Simulation summary

L12 TiRh3, point defect Lu_{Ti}, 25% Lu substitution | WC | density of states within about 0.4 eV of the Fermi energy: 0.957 states/eV per atom
A15 Mo3Ir | r²SCAN+SOC | density of states within about 0.4 eV of the Fermi energy: 1.035 states/eV per atom
ZrTi3Pt4Si4 (space group #6), point defect Zr_{Pt}^0 (site 2 of 4), 24-site supercell | r2SCAN | density of states within about 0.4 eV of the Fermi energy: 0.479 states/eV per atom
CaTaN2 (space group #166) | BEEF-vdW | density of states within about 0.4 eV of the Fermi energy: 0.327 states/eV per atom
TiPdZn2 (space group #216), point defect Pd_{Zn}^0 (next to 4 Pd and 4 Zn), 32-site supercell | HSE06 | density of states within about 0.4 eV of the Fermi energy: 0.445 states/eV per atom
PtInF6 (space group #2), point defect H_{i}^0, 32-site supercell | HSE06 | density of states within about 0.4 eV of the Fermi energy: 0.116 states/eV per atom
δ-WC | SG4 | density of states within about 0.4 eV of the Fermi energy: 0.162 states/eV per atom
Ta3V5Mo4Os4 (space group #215) | LDA | density of states within about 0.4 eV of the Fermi energy: 0.553 states/eV per atom
AgCuPS4 (space group #82) | PBEsol | density of states within about 0.4 eV of the Fermi energy: 0.567 states/eV per atom
Zr3W3Al2C4 (space group P-3m1), neutral C-on-Al antisite, 48-atom cell | r2SCAN | density of states within about 0.4 eV of the Fermi energy: 0.375 states/eV per atom
Ta4NbMo3 (space group #47), point defect Nb_{Ta}^0 (next to 6 Mo, 2 Nb and 6 Ta), 32-site supercell | rev-vdW-DF2 | density of states within about 0.4 eV of the Fermi energy: 0.929 states/eV per atom
Hf4SiN3 (space group #194), point defect He_{i}^0, 64-site supercell | HSE06 | density of states within about 0.4 eV of the Fermi energy: 0.288 states/eV per atom
Ag2Cu (space group #164) | vdW-DF-cx | density of states within about 0.4 eV of the Fermi energy: 0.275 states/eV per atom
Zr5Ni4Al (space group #83), point defect Nb_{Zr} (4-fold site), 1-in-15 replacement | AM05 | density of states within about 0.4 eV of the Fermi energy: 0.830 states/eV per atom
YPd3S4 (space group #223), point defect Br_{S}, 1-in-16 replacement | HISS | density of states within about 0.4 eV of the Fermi energy: 0.247 states/eV per atom
MgZr2Pt2 (space group #127), point defect Va_{Zr}^0, 30-site supercell | HSE06 | density of states within about 0.4 eV of the Fermi energy: 0.578 states/eV per atom
Fe3Ir (space group #225) | r2SCAN | density of states within about 0.4 eV of the Fermi energy: 0.443 states/eV per atom | spin polarization around the Fermi energy: -27.57 % | largest on-site spin moment: 3.074 μ_B
La4Sn3 (space group #220), point defect Al_{Sn}, 1-in-12 replacement | PBEsol | density of states within about 0.4 eV of the Fermi energy: 0.788 states/eV per atom
hcp Al, point defect Ge_{Al}, 2.08% Ge substitution | r2SCAN | density of states within about 0.4 eV of the Fermi energy: 0.403 states/eV per atom
FeAl6 (space group #63) | r²SCAN-L | density of states within about 0.4 eV of the Fermi energy: 0.328 states/eV per atom
Heusler MgNi2In, point defect Pb_{Mg}, 1-in-8 replacement | PBEsol | density of states within about 0.4 eV of the Fermi energy: 0.582 states/eV per atom
NbPt9Zn2 (space group #123), point defect Li_{Zn}, 1-in-4 replacement | N12 | density of states within about 0.4 eV of the Fermi energy: 0.675 states/eV per atom
Rh3Ga4 (space group #166), point defect Va_{Rh}^0 (11-fold site), 28-site supercell | r²SCAN+SOC | density of states within about 0.4 eV of the Fermi energy: 0.378 states/eV per atom
MgY2 (space group #123), point defect La_{Y} (13-fold site), 1-in-16 replacement | WC | density of states within about 0.4 eV of the Fermi energy: 1.272 states/eV per atom